Simulation summary

the reaction MoCl4(g) + 4 BH3(g) → Mo(s) + 4 BH2Cl(g) + 2 H2(g)
functional: rev-vdW-DF2
remark: this method missed its lab check, putting depositions too far uphill
electronic reaction energy: -3.35 eV
reaction free energy with each gas at 1 bar (200 °C): -3.90 eV
reaction free energy with each gas at 1 bar (300 °C): -4.00 eV
reaction free energy with each gas at 1 bar (400 °C): -4.10 eV

reaction Ru(dmbd)(CO)3(g) + 5/4 CH3OH(g) → Ru(s) + 5/4 dmbd(g) + 3/2 CO2(g) + 5/4 HCHO(g), dmbd: 2,3-dimethylbutadiene
functional: r²SCAN+rVV10//rev-vdW-DF2
remark: this method missed its lab check, putting depositions too far uphill
electronic reaction energy: 0.65 eV
reaction free energy with each gas at 1 bar (200 °C): -0.52 eV
reaction free energy with each gas at 1 bar (300 °C): -0.73 eV
reaction free energy with each gas at 1 bar (400 °C): -0.94 eV